Simulation summary

Calculations on the (Be_C–As_C) defect complex in cubic diamond (carbon) (charge 0, spin 1/2, about C3v symmetry, nucleus: C with 4 C at 1.53 to 1.56 Å, 3.73 Å from the atom with the most spin, mean of 3 alike) with DD-PBE0 on HSE06 geometries yield a ¹³C Fermi contact term a of 11.4 MHz, a ¹³C anisotropic hyperfine parameter b (A∥ = a + 2b) of 3.74 MHz and an atomic spin population (Voronoi partitioning) of 0.028 electrons.
Calculations on Pt on Si's site in 3C-SiC (space group F-43m) (3C polytype, charge 0, spin 1, about Cs symmetry, nucleus: C with 3 Si at 1.85 to 1.89 Å and 1 Pt at 2.04 Å, 2.04 Å from the atom with the most spin) with DD-PBE0 on HSE06 geometries (remark: the ground state is unsure) yield a ¹³C Fermi contact term a of 6.26 MHz, a ¹³C anisotropic hyperfine parameter b (A∥ = a + 2b) of 6.71 MHz and an atomic spin population (Voronoi partitioning) of 0.175 electrons.